r2SCAN+rVV10 predicts that a neutral Sn atom on Ga's site in clean GaAs(111)A-2×2 (1.66 nm² cell) has a mean length of the Sn atom's bonds to the host (in the top atomic layer) of 2.74 Å, a mean length of the Sn atom's bonds to the host (in the third atomic layer) of 2.66 Å and a mean length of the Sn atom's bonds to the host (in the fifth atomic layer) of 2.60 Å.